{"compound": "polar Pca2₁ phase of Hf0.5Zr0.5O2 with 6.25 cat.% La and H on 3.12% of anion sites", "system": "stress-free, single Hf15Zr15La2O62H2 special quasirandom structure, collective polarization reversal through the Pbcm intermediate with oxygen crossing the cation planes", "method": "DFT (LDA)", "remark": "not checked against measurements", "switching barrier Eb [meV per formula unit]": 140.7, "end-point energy difference of the switching path (final minus initial) at fixed dopant arrangement [meV per formula unit]": 1.0, "half the switched polarization along c [μC/cm²]": 65.5}
{"compound": "the aqueous cleavage of the Si-Si bond of Si(OH)3-Si(SiH3)(GeH3)2 (a cluster model of SiGe) by water", "system": "3 further explicit waters, in pure water, associative path", "method": "PBE0-D3(BJ)/SMD//B3LYP-D4", "remark": "this method missed its lab check; in ωB97M-V/SMD it lies below a neighboring minimum, so is no barrier from that side", "ΔG‡ for H transfer via TS3 measured from the separated reactants at 25 °C [kJ/mol]": 37.8}
{"compound": "Sn diffusion along the (10-11)[1-210] symmetric tilt grain boundary in hcp Ru", "method": "RPBE", "remark": "the same calculation in r2SCAN missed its lab check", "segregation energy from the energetically most favorable site in bulk ruthenium (negative if exothermic) [eV]": -0.23}
{"compound": "amorphous-phase Ru54Al36C10", "system": "generated by the melt-quench method, ionic motion neglected", "method": "r²SCAN + Kubo-Greenwood on PBEsol geometries", "remark": "this method missed its lab check on glasses; a learned potential made the glass", "ρ0 [micro-ohm cm]": 214}
{"compound": "gaseous SiCl2(OEt)", "system": "name: dichloro(ethoxo)silicon", "method": "binary-encounter-Bethe (BEB) theory on G0W0 levels//ωB97X-D3(BJ)", "remark": "not checked against measurements", "Maxwell-averaged electron ionisation rate coefficient ⟨σv⟩ at Te = 2 eV [m³/s]": 3.4e-16, "Maxwell-averaged electron ionisation rate coefficient ⟨σv⟩ at Te = 3 eV [m³/s]": 2.9e-15, "Maxwell-averaged electron ionisation rate coefficient ⟨σv⟩ at Te = 5 eV [m³/s]": 2.1e-14, "Maxwell-averaged electron ionisation rate coefficient ⟨σv⟩ at Te = 10 eV [m³/s]": 1.1e-13}
{"compound": "N substituting for O, with H added, near the a-Al2O3/a-InGa3Zn2O8 interface", "system": "a-InGa3Zn2O8 side of interface 1, d = 2.5 Å", "method": "DFT-HSE06", "remark": "one site in one model; includes a wider rearrangement of the stack; an unsure charge correction; the passivant doesn't stay bonded at the defect; not checked against measurements", "binding energy with respect to atomic H (positive = exothermic binding), q = +5 → +5 [eV]": 3.48, "binding energy with respect to atomic H (positive = exothermic binding), q = +4 → +4 [eV]": 4.14, "binding energy with respect to atomic H (positive = exothermic binding), q = +3 → +3 [eV]": 4.06, "binding energy with respect to atomic H (positive = exothermic binding), q = +2 → +2 [eV]": 3.58, "E_bind of H (isolated-atom reference, positive = stable against loss of the atom), EF at the amorphous InGa3Zn2O8 VBM [eV]": 5.63, "binding energy of H relative to a free H atom (positive if bound), Fermi level at midgap of amorphous InGa3Zn2O8 [eV]": 4.20}
{"compound": "diffusion of the pair of substitutional Si and a vacancy on Ti sites along the Σ5 (001) twist grain boundary in rock-salt TiN", "method": "DFT-r2SCAN", "remark": "not checked against measurements", "ΔEm ([310]) [eV]": 2.22, "ΔEm ([-130]) [eV]": 2.22, "lowest activation energy for migration along the boundary minus that in the bulk [eV]": -1.49, "migration barrier in the easiest direction minus the bulk's, plus the segregation energy [eV]": -3.72}
{"compound": "product-side complex on the gas-phase ligand-exchange pathway from MoCl5 + In(CH3)3 to Mo(CH3)Cl4 + In(CH3)2Cl", "system": "multiplicity: doublet", "method": "ωB97M-V//ωB97X-D3(BJ)", "remark": "not checked against measurements", "298 K enthalpy referenced to the isolated reactants [kJ/mol]": -167.1}